Computed values

When a surface Co atom (bonded to 7 Si, and to Ge of the adsorbate; 0.5 Å below the adsorbate-free surface's top heavy atom) beside reacted GeH4 (split into GeH2 (on Co and Si) and 2 × H (on Si)) on CoSi2(111) (bare, Si-Co-Si termination) (coverage 0.91 per nm²) is calculated with r2SCAN+rVV10 (remark: other products may be lower), the shortest bond length Co-Si is 2.27 Å, the longest bond length Co-Si is 2.39 Å and the bond length Co-Ge (to the adsorbate) is 2.29 Å.